DFT results

Calculations on CsOsC3O3Cl3 (space group P21/c) with r2SCAN meta-GGA yield an elastic stiffness C44 of 4.8 GPa, an elastic stiffness C55 of 3.9 GPa, an elastic stiffness C66 of 3.6 GPa, an elastic stiffness C15 of 3.1 GPa, an elastic stiffness C25 of -0.5 GPa and an elastic stiffness C35 of 2.2 GPa.

Calculations on In₂La₆CN (space group Fm-3m) with r2SCAN meta-GGA yield an elastic stiffness C11 of 128 GPa, an elastic stiffness C12 of 32.6 GPa and an elastic stiffness C44 of 41.3 GPa.

With r2SCAN meta-GGA, we obtain for PtRh₄Mg₅ (space group P4/mmm) an elastic stiffness C11 of 191 GPa, an elastic stiffness C12 of 100 GPa, an elastic stiffness C13 of 98.0 GPa, an elastic stiffness C33 of 197 GPa, an elastic stiffness C44 of 81.6 GPa and an elastic stiffness C66 of 81.0 GPa.

Calculations on Bi₄As₃Se (space group Pm) with r2SCAN+rVV10 yield an elastic stiffness C46 of 14.0 GPa.

With r2SCAN meta-GGA, we obtain for Ni₇Co (space group P-6m2) an elastic stiffness C11 of 353 GPa, an elastic stiffness C12 of 173 GPa, an elastic stiffness C13 of 139 GPa, an elastic stiffness C33 of 364 GPa and an elastic stiffness C44 of 58.6 GPa.

Calculations on HfCuYS₄ (space group Imma) with r2SCAN meta-GGA yield an elastic stiffness C44 of 40.9 GPa, an elastic stiffness C55 of 44.6 GPa and an elastic stiffness C66 of 28.0 GPa.

Calculations on WV₃Nb (space group C2/m) with r2SCAN meta-GGA yield an elastic stiffness C44 of 48.5 GPa, an elastic stiffness C55 of 68.4 GPa, an elastic stiffness C66 of 42.3 GPa, an elastic stiffness C15 of 9.5 GPa, an elastic stiffness C25 of -19.0 GPa and an elastic stiffness C35 of 10.5 GPa.

With r2SCAN+U, we obtain for Cs3UCl6 (space group P21/c) an elastic stiffness C44 of 4.4 GPa, an elastic stiffness C55 of 3.3 GPa, an elastic stiffness C66 of 5.6 GPa, an elastic stiffness C15 of 0.4 GPa, an elastic stiffness C25 of -1.1 GPa and an elastic stiffness C35 of 3.3 GPa.